Within DFT (PBEsol), the (100) face of Ga$_{2}$AlAsSb$_{2}$ (space group #119) (8.0 Å film) is found to have an average distance from each atom to its closest neighbor of 2.697 Å, a vertical distance between the film's topmost and bottommost nuclei of 5.691 Å and a minimum atomic pair distance r$_{min}$ of 2.597 Å. The (001) face of Ta$_{2}$O$_{5}$ (space group #12) (3.4 Å film) was studied in DFT (LDA), where its average distance from each atom to its closest neighbor equals 1.937 Å, its vertical distance between the film's topmost and bottommost nuclei equals 2.464 Å and its minimum atomic pair distance r$_{min}$ equals 1.907 Å. The (11-20) face of FePtNi (space group #156) (6.6 Å film) was studied in DFT (PBEsol), where its average distance from each atom to its closest neighbor equals 2.427 Å, its vertical distance between the film's topmost and bottommost nuclei equals 5.288 Å and its minimum atomic pair distance r$_{min}$ equals 2.341 Å. The (110) face of C-type Lu$_{2}$Si$_{2}$O$_{7}$ (10.6 Å film) was studied in DFT (PBEsol), where its average distance from each atom to its closest neighbor equals 1.737 Å, its vertical distance between the film's topmost and bottommost nuclei equals 9.575 Å and its minimum atomic pair distance r$_{min}$ equals 1.628 Å. The (110) face of fluorite CdF$_{2}$ (7.7 Å film) was studied in DFT (PBE), where its average distance from each atom to its closest neighbor equals 2.311 Å, its vertical distance between the film's topmost and bottommost nuclei equals 5.905 Å and its minimum atomic pair distance r$_{min}$ equals 2.278 Å. The (010) surface of MgZnO2 (space group Pmc21) (16.8 Å film) was studied in DFT (r2SCAN), where its average distance from each atom to its closest neighbor equals 1.940 Å, its vertical distance between the film's topmost and bottommost nuclei equals 14.90 Å and its minimum atomic pair distance r$_{min}$ equals 1.881 Å. The (10-10) face of In$_{6}$As$_{3}$SbP$_{2}$ (space group #157) (19.3 Å film) was studied in DFT (PBEsol), where its average distance from each atom to its closest neighbor equals 2.586 Å, its vertical distance between the film's topmost and bottommost nuclei equals 17.75 Å and its minimum atomic pair distance r$_{min}$ equals 2.489 Å. Within DFT (PBE), the (11-20) face of CuMnSe$_{2}$ (space group #166) (5.6 Å film) is found to have an average distance from each atom to its closest neighbor of 2.512 Å, a vertical distance between the film's topmost and bottommost nuclei of 3.555 Å and a minimum atomic pair distance r$_{min}$ of 2.441 Å. Within DFT (r2SCAN), the (100) face of CsAg$_{3}$S$_{2}$ (space group #12) (21.9 Å film) is found to have an average distance from each atom to its closest neighbor of 2.661 Å, a vertical distance between the film's topmost and bottommost nuclei of 22.35 Å and a minimum atomic pair distance r$_{min}$ of 2.312 Å. Within DFT (PBEsol), the (101) face of ThCr2Si2-type BaRh$_{2}$As$_{2}$ (7.7 Å film) is found to have an average distance from each atom to its closest neighbor of 2.561 Å, a vertical distance between the film's topmost and bottommost nuclei of 6.589 Å and a minimum atomic pair distance r$_{min}$ of 2.347 Å. Within DFT (PBE), the (100) surface of CdSnO3 (space group C2/m) (17.4 Å film) is found to have an average distance from each atom to its closest neighbor of 2.095 Å, a vertical distance between the film's topmost and bottommost nuclei of 16.41 Å and a minimum atomic pair distance r$_{min}$ of 2.019 Å. The (001) face of rocksalt ZrN (6.8 Å film) was studied in DFT (PBEsol), where its average distance from each atom to its closest neighbor equals 2.216 Å, its vertical distance between the film's topmost and bottommost nuclei equals 4.708 Å and its minimum atomic pair distance r$_{min}$ equals 2.148 Å.